{"formula": "monoclinic NiYLaS5", "sg": "P21/c, monoclinic", "xc": "r2SCAN+rVV10", "computed band gap [eV]": 0.36}
{"formula": "NbVSe4", "sg": "P-6m2", "xc": "r2SCAN+rVV10", "D_calc [g/cc]": 5.93, "E_hull (compound itself excluded from the hull) [meV atom⁻¹]": 25, "atomisation energy per atom [eV per atom]": 4.65, "N(EF) [per eV per atom]": 0.25}
{"formula": "monoclinic Bi3W", "sg": "P2/m, monoclinic", "xc": "r2SCAN+rVV10", "D_calc [g/cc]": 11.37, "E_hull (compound itself excluded from the hull) [meV atom⁻¹]": 61, "atomisation energy per atom [eV per atom]": 3.95, "N(EF) [per eV per atom]": 0.30}
{"formula": "monoclinic FeS", "sg": "P2/c, monoclinic", "case": "j: 0.5, double counting: fixed, bands: r2scan, kelvin: 600", "xc": "r2SCAN+DMFT at 600 K with J = 0.5 eV and a fixed double counting, paramagnetic", "DMFT bandgap Eg in the PM phase [eV]": 0.0, "largest PM-state long-lived site magnetic moment along one axis calculated with DMFT [Bohr magnetons]": 0.74, "highest DMFT-calculated instantaneous local moment along the quantization axis [Bohr magnetons]": 1.92, "measured": "FeS (phase not stated): band gap = 0.1 eV"}
{"formula": "tetragonal Zr5Ge4", "sg": "P41212, tetragonal", "xc": "r2SCAN", "formation enthalpy [eV per atom]": -0.92}
{"formula": "Ga2SiS5", "sg": "Imm2", "xc": "r2SCAN+rVV10", "net spin moment [μB/atom]": 0.00}
{"formula": "hexagonal Bi2ScY2Te", "sg": "P63/mmc, hexagonal", "xc": "r2SCAN", "net spin moment [μB/atom]": 0.00}
{"formula": "orthorhombic SnHfCoO6", "sg": "P212121, orthorhombic", "xc": "r2SCAN+U+rVV10", "D_calc [g/cc]": 7.63, "E_hull (compound itself excluded from the hull) [meV atom⁻¹]": 101}
{"formula": "orthorhombic MgCaO2", "sg": "Cmc21, orthorhombic", "xc": "r2SCAN", "formation enthalpy [eV per atom]": -3.01}
{"formula": "orthorhombic Fe2NiO4", "sg": "I212121, orthorhombic", "xc": "r2SCAN+U", "cell volume per atom [Å³ per atom]": 10.5}
{"formula": "MgSe", "sg": "P42/mmc", "xc": "r2SCAN", "D_calc [g/cc]": 3.34, "atomisation energy per atom [eV per atom]": 3.35, "measured": "MgSe (phase not stated): cohesive energy = 662 kJ/mol (heats of formation); MgSe (rock salt, Fm-3m): density = 4.2 g/cm³"}
{"formula": "Ca4PbTe5", "sg": "I4/m", "xc": "HSE06", "computed smallest direct band-gap energy Eg,dir [eV]": 2.38}